Computed values

Calculations on Bi$_4$Ir$_4$TeSe$_3$ (R3) with HISS yield a theoretical E$_g$^dir of 1.833 eV, a directional harmonic mean hole mass ⟨1/m$_h$*⟩⁻¹ of 0.274 m0, an arithmetic mean of the Voigt and Reuss shear moduli of 87.97 GPa, a Hill-averaged Young's modulus of 217.6 GPa, a second-order elastic constant C$_{11}$ of 255.8 GPa and a second-order elastic constant C$_{12}$ of 82.37 GPa.

Calculations on Cu$_2$AgSbO$_4$ (I$\bar{4}$2m) with B1WC (remark: doubtful) yield a theoretical E$_g$^dir of 0.745 eV.